First-principles data

* trigonal ZnCdMgP₂ (P3m1): DFT-r2SCAN cell volume per atom 20 Å³ per atom
* rhombohedral strontium nitride fluoride (R3̄m): r2SCAN+rVV10 cell volume per atom 19 Å³ per atom
* monoclinic Ga₃MgBa₂ (Cm): DFT-r2SCAN cell volume per atom 28 Å³ per atom
* tetragonal Mo₂Ti₂Zr (I4/mmm): DFT (LDA) cell volume per atom 16 Å³ per atom
* Li3Ba4Ge3As2 (Pmm2): DFT-PBEsol cell volume per atom 27 Å³ per atom
* triclinic CsHTe·H₂O (P1): DFT-r2SCAN cell volume per atom 24 Å³ per atom
* triclinic MoTeBr (P1̄): HSE06+D3 cell volume per atom 23 Å³ per atom
* Mg6PdAl2 (P-62m): DFT-r2SCAN cell volume per atom 19 Å³ per atom